First-principles data

compound; system; functional; remark; ⁶⁷Zn NMR quadrupolar coupling parameter C_Q [MHz]; quadrupole asymmetry parameter η
non-crystalline InGaZnO4 formed by cooling at 270 kelvin per picosecond; "Zn atom (bonded to 4 O and 1 H; to 6 O without the defect; 1.80 Å from the defect) at interstitial H (charge -1; as H on metal; nearest metals Ga at 1.8 Å, Zn at 1.8 Å, Zn at 2.0 Å, Ga at 2.7 Å and In at 3.5 Å)"; r²SCAN; "such values missed their lab check; a learned potential made the glass; usually not the lowest form at this charge"; 20.3; 0.84